Simulation summary

Boltzmann equation in r²SCAN predicts that β-AlF₃ has a wave-like tunneling fraction of the lattice thermal conductivity at 300 K calculated with r2SCAN of 9.00 %, a highest-to-lowest directional ratio of lattice thermal conductivity κl at 300 K obtained by solving the BTE with r2SCAN force constants of 1.54, a smallest eigenvalue of the κL tensor at 300 K (r2SCAN-BTE) of 8.71 W/m·K, a r2SCAN average phonon linewidth-to-frequency ratio at 300 K of 1.2 % and an average κL at 300 K (BTE, r2SCAN) of 10.73 W/m·K. Experiment gives AlF3 (phase not stated) a thermal conductivity of 0.31 W/(m K) (cross-plane, 0.194-0.544 um film on sapphire).

DFT (r2SCAN) predicts that a (011̄2) slab of Fe₆MnGe₂ (P3̄m1, No. 164) has a vacuum work function of 4.22 eV.